formula	space group	case	functional	remark	result
unsupported (1̄11) nanosheet comprising 6 cationic layers of m-ZrO₂ (P21/c)	-	2×1 lateral cell (89 Å²), no adsorbates, 2 substitutional Al at Zr sites and 1 V_O, dopants in the subsurface cation layer	LDA on r²SCAN+rVV10 geometries	not checked against measurements	reaction energy for Al doping from corundum with monoclinic ZrO₂ as the by-product 1.469 eV per Al; E_vac offset change vs. undoped film (dopant-side face − far face) -0.20 eV
molybdenite (MoS₂)	P6₃/mmc, #194	O(S)–Ti(Mo) complex, 2H polytype, at the measured lattice, charge -1, Cs symmetry, atom: the defect's O, with 1 Ti and 2 Mo as neighbours	r2SCAN	-	Einstein wavenumber ν̃_E in the stiffest direction with the remaining atoms held fixed 520 cm-1; Einstein wavenumber along the intermediate principal axis (all other atoms fixed) 468 cm-1; single-atom vibrational frequency in the softest direction with all other atoms frozen 447 cm-1
adsorbed Ru(acac)2(CO)₂ → adsorbed Ru(acac)(CO)₂ + adsorbed acac on Ru(0001) pre-covered by Al at 13.2 nm⁻²	-	1.59 nm² cell, acac: acetylacetonate	r²SCAN+rVV10//rev-vdW-DF2	the same calculation in rev-vdW-DF2 missed its lab check on clean surfaces' barriers; the surface itself rearranges; the search may have missed a lower arrangement of the layer; it binds differently on the clean surface; the clean surface's value is doubtful	transition-state destabilisation relative to the clean surface, both energies referenced to the gas (positive = less stable) -0.12 eV
Ge-I	-	V(Ge)–Hᵢ complex, at the measured lattice, charge -2, spin 1/2, about Cs symmetry, nucleus: Ge with 4 Ge at 2.46 to 2.52 Å, 4.47 Å from the atom with the most spin, mean of 2 alike	HSE06	probably depends on the cell's size; sensitive to the k-mesh; the isotropic part lacks core polarization	smallest-magnitude principal value of the ⁷³Ge hyperfine tensor -5.03 MHz; ⁷³Ge hyperfine principal value A_2 (ordered by magnitude) -5.08 MHz; principal ⁷³Ge HFCC of greatest magnitude -7.45 MHz
LaCl₃(101̄0) slab	-	reaction La(OCH3)* + 2 Cl* → La vacancy + LaCl2(OCH3)(g) at a top La atom (originally bonded to 8 Cl), in-plane supercell area: 1.96 nm2	RPBE//r²SCAN+rVV10	not checked against measurements	desorption energy of the volatile etch product 2.00 eV
Ta	Im-3m	randomly placed Mo atoms on Ta sites, 6.0 per 100 lattice sites, atoms at rest, averaged over directions	LDA + Kubo-Greenwood on PBEsol geometries	spin-orbit coupling, which is left out, would probably raise it	ρ_res 4.7 μΩ-cm; concentration-normalised residual resistivity of the defects 0.78 μΩ cm per % of sites
regular Si atom (as a self-trapping site) near the interface of amorphous HfO2 on amorphous SiO2	-	2.2 Å deep in the a-SiO₂ layer measured from interface 1, bonded to 4 O	TASK	one site in one model; a metastable level in HSE06; the same calculation in HSE06 missed its lab check	(-1/-2) charge transition level above the VBM of amorphous HfO₂ 5.22 eV
uncovered (110) surface of TiO₂ in the rutile structure	-	reaction Ti* + 2 In(CH3)3(g) → [2 In in Ti's place, with 2 CH3 adsorbed]* + Ti(CH3)4(g) at a top Ti atom (originally bonded to 5 O), in-plane supercell area: 1.15 nm2	HSE06-D3(BJ)//r²SCAN+rVV10	not checked against measurements; a state may be metastable; sensitive to the slab's thickness; the new atom lies far from the old one's site	reaction energy of the conversion 1.33 eV
gaseous MoO2F2	-	name: difluorodioxomolybdenum	binary-encounter-Bethe (BEB) theory on G0W0 levels//ωB97X-D3(BJ)	not checked against measurements	total electron-impact ionization cross section Q_ion(15 eV) 0.242 Å²; total electron-impact ionization cross section Q_ion(20 eV) 1.73 Å²; total electron-impact ionization cross section Q_ion(30 eV) 4.49 Å²; total electron-impact ionization cross section Q_ion(50 eV) 7.37 Å²; total electron-impact ionization cross section Q_ion(70 eV) 8.58 Å²; total electron-impact ionization cross section Q_ion(100 eV) 9.09 Å²
RhCl(PF₃)₂* + BH₂* → Rh(PF₃)₂* + BH₂Cl* on Rh(211)	-	-	RPBE//rev-vdW-DF2	a bond is so stretched that an adsorbate may be little more than its pieces; the barrier may be far too high, as the path may not begin at the reactant's lowest pose; the path may not begin at the reactant's pose; no saddle, as the path falls straight to the products	maximum energy along the proposed reaction path, relative to the separately adsorbed reactants 0.80 eV
Si(111) surface, reconstructed (2×2) with adatoms and rest atoms and initially bare, after adsorbing 5.9 HBr per square nanometre	-	in-plane supercell area: 1.53 nm2	r²SCAN+rVV10	a rebuilt layer, which a real surface needn't reach	Bader charge state (average net charge) of newly added H attached to 1 Si -0.65 e; average H–Si bond length of added H bonded to 1 Si 1.480 angstrom
RhAl (CsCl prototype), Σ3 (111)[11̄0] symmetric tilt grain boundary, Nb on Al site	-	replacing Al at the most open boundary site, coverage of one solute atom per 0.61 nm²	r2SCAN	not checked against measurements	segregation energy relative to a substitutional site in bulk RhAl (negative = favorable segregation) -0.12 eV
uncovered (111) face of platinum	-	surface Pt atom (bonded to 9 Pt, and to Co of the adsorbate; level with the adsorbate-free surface's top heavy atom; one of 2 alike) beside the adsorbed product of the step Co(C5H5)(CO)* → Co(C5H5)* + CO* (earlier: CoCp(CO)2 dissociates at its bond to CO), adsorbed at an areal density of 0.94/nm²	r²SCAN+rVV10	the program warned about the relaxation's electronic state; the product may have lower forms	shortest Pt–Pt bond 2.74 angstrom; largest bonded Pt–Pt distance 2.81 angstrom; Pt(surface)-Co(adsorbate) bond distance 2.43 angstrom
tin-oxo resist model compound Sn(CH₃)(OH)₂-OSn(OH)₂CH₃ undergoing Sn–O cleavage by HCl in aqueous medium	-	3 extra explicit H2O, [preassociated etchant] = 1 M, via initial coordination of the entering group to the metal	ωB97M-V/C-PCM//B3LYP-D4	this method missed its lab check; the change with temperature is unreliable; the vibrations don't confirm a saddle; the metal has fewer neighbors than in many solids, so may react far more easily than its film; the metal may hold too few waters; ωB97M-V's barriers on metals are below measured ones; forms with a further bridge, which can be much lower, were left out	log10 of the Eyring rate constant per bond (s⁻¹) at 80 °C and 1 M preassociated etchant 10.1
gaseous SiF(OSiH3)	-	name: fluoro(siloxo)silicon	G0W0@ωB97X-D3(BJ)//ωB97X-D3(BJ)	-	binding energy of occupied level 7, counted from the highest, with levels of like energy grouped 16.4 eV; binding energy of occupied level 8, counted from the highest, with levels of like energy grouped 18.1 eV; binding energy of occupied level 9, counted from the highest, with levels of like energy grouped 19.8 eV
first-order saddle point on the gas-phase protolysis pathway from RhF₆ + HCOOH to Rh(HCOO)F₅ + HF	-	quartet path, step 1 of 3	ωB97X-D3(BJ)	-	H-F internuclear distance for the bond formed in going from reactants to products 2.09 angstrom; Mayer bond order (MBO) of the H–F bond created during the reaction 0.02